formula & space group & method & magnetic anisotropy constant K (PBE, self-consistent) [MJ/m³] & E$_{MCA}$ per magnetic atom (self-consistent GGA-PBE) [meV] \\
\hline
Co$_2$PtRh & P4/mmm, no. 123 & PBE with spin-orbit coupling, self-consistent & 8.31 & 0.902 \\